Simulation summary

With r2SCAN meta-GGA, we obtain for Al on Hf's site next to In on Hf's site in monoclinic HfO2 (space group P21/c) (remark: the host may rearrange around Al_Hf–In_Hf(0)) a metastable trap level Et − Ev (0/1-) of 0.85 eV. With HSE06 hybrid DFT, we obtain for C on the O site complexed with F on the O site in monoclinic ZrO2 (remark: C_O–F_O(+7) may not be converged) a metastable trap level Et − Ev (7+/6+) of 2.95 eV and a metastable trap depth Ec − Et (7+/6+) of 2.26 eV.